r²SCAN ΔSCF on r²SCAN+rVV10 geometries predicts that an I atom (in I3Ti; bonded to Ti, and to Hf of the surface) of reacted TiI4 (split into I3Ti (on Hf and O) and I (on Hf)) on clean monoclinic HfO2(-111) slab (coverage 0.76 × 10¹⁴ cm⁻²) (remark: not checked against measurements; other products may be lower) has a core-level I 3d5/2 binding-energy shift (relative to I bonded to Ti in gaseous titanium tetraiodide) of -1.38 eV, an initial-state part of the I 3d5/2 shift (relative to I bonded to Ti in gaseous titanium tetraiodide) of -0.41 eV and a final-state (screening) part of the I 3d5/2 shift (relative to I bonded to Ti in gaseous titanium tetraiodide) of -0.97 eV.